Crystal & Space group & Method & Remark & Result \\
\hline
ordered Mg0.75Cd0.25S & R-3m & HSEsol & - & calculated minimum direct energy gap 3.28 eV; calculated band gap in the presence of spin-orbit coupling 2.80 eV; theoretical density 3.65 g/cm^3; E_compound − E_competing phases 37 meV atom⁻¹ \\
Cu2CdGeTeS3 & Cm & HSE06 hybrid DFT & - & calculated minimum direct energy gap 1.21 eV \\
MgFeCrO4 & Imma & r²SCAN+U & - & calculated minimum direct energy gap 1.64 eV \\
Sr4V4O11 & C2/m & HSE06 hybrid DFT & - & calculated minimum direct energy gap 2.53 eV; calculated band gap in the presence of spin-orbit coupling 2.34 eV \\
Ba2Zr3S8 & C2/m & HSE06 hybrid DFT & - & calculated minimum direct energy gap 2.55 eV \\
CaAsP2 & P-1 & HSE06 hybrid DFT & - & calculated minimum direct energy gap 0.44 eV; theoretical density 3.46 g/cm^3; E_compound − E_competing phases 11 meV atom⁻¹ \\
MgSbF5 & C2/c & HSE06 hybrid DFT & - & calculated minimum direct energy gap 5.91 eV \\
LaNdSe3 & Pnma & HSE06 hybrid DFT & 4f levels left out & calculated minimum direct energy gap 1.20 eV \\